Simulation summary

## Sr2Rh3Sn (R-3m), neutral Sn-on-Rh antisite, 24-atom cell
DFT (r2SCAN) results
mean radial displacement of the defect's first coordination shell (positive outward): 0.050 angstrom
maximum host-atom displacement: 0.196 angstrom

## Sc4IrCo2 (R-3m), neutral missing Co atom (v_Co), supercell size: 28 atoms
DFT (r2SCAN) results
mean radial displacement of the defect's first coordination shell (positive outward): 0.086 angstrom
maximum host-atom displacement: 0.325 angstrom

## ordered Ge0.5Si3Sn0.5C3 (Cm), neutral missing Si atom (v_Si) (site 4 of 6), supercell size: 42 atoms
DFT (r2SCAN) results
mean radial displacement of the defect's first coordination shell (positive outward): 0.299 angstrom
maximum host-atom displacement: 0.349 angstrom

## Sr8PtBi5 (I-4), neutral missing Sr atom (v_Sr) (9-fold site), supercell size: 28 atoms
DFT (r2SCAN) results
mean radial displacement of the defect's first coordination shell (positive outward): 0.019 angstrom
maximum host-atom displacement: 1.829 angstrom

## InAl2PSb2 (P3m1), neutral Al antisite on the Sb site (Al_Sb) (next to 1 Al and 3 In), supercell size: 54 atoms
DFT (r2SCAN) results
mean radial displacement of the defect's first coordination shell (positive outward): -0.140 angstrom
maximum host-atom displacement: 0.259 angstrom

## PtCu6 (I4/mmm), neutral missing Cu atom (v_Cu) (site 3 of 3), supercell size: 35 atoms
DFT (r2SCAN) results
mean radial displacement of the defect's first coordination shell (positive outward): -0.056 angstrom
maximum host-atom displacement: 0.121 angstrom

## HfTiNi2Si2 (R3m), neutral Ni vacancy (next to 3 Hf, 4 Si and 1 Ti), 24-atom cell
DFT (r2SCAN) results
mean radial displacement of the defect's first coordination shell (positive outward): -0.066 angstrom
maximum host-atom displacement: 0.245 angstrom

## Mn3ZnC2 (P63/mmc), neutral C antisite on the Zn site (C_Zn), supercell size: 48 atoms
DFT (PBEsol) results
mean radial displacement of the defect's first coordination shell (positive outward): -0.039 angstrom
maximum host-atom displacement: 0.249 angstrom

## LaPdIn (P31m), neutral missing La atom (v_La), supercell size: 27 atoms
DFT (r2SCAN) results
mean radial displacement of the defect's first coordination shell (positive outward): -0.027 angstrom
maximum host-atom displacement: 0.237 angstrom

## Ti2MoPd (Fm-3m), neutral missing Pd atom (v_Pd), supercell size: 32 atoms
DFT (r2SCAN) results
mean radial displacement of the defect's first coordination shell (positive outward): -0.082 angstrom
maximum host-atom displacement: 0.082 angstrom

## MgZn2S2Te (P3m1), neutral Mg-on-Zn antisite (next to 1 S and 3 Te), 54-atom cell
DFT (r2SCAN) results
mean radial displacement of the defect's first coordination shell (positive outward): 0.086 angstrom
maximum host-atom displacement: 0.160 angstrom

## Tl2TcCl6 (Fm-3m), neutral Tc antisite on the Tl site (Tc_Tl), supercell size: 36 atoms
DFT (r2SCAN) results
remark: doubtful: the cell's symmetry or starting geometry may have kept it from a lower structure
mean radial displacement of the defect's first coordination shell (positive outward): -0.282 angstrom
maximum host-atom displacement: 0.288 angstrom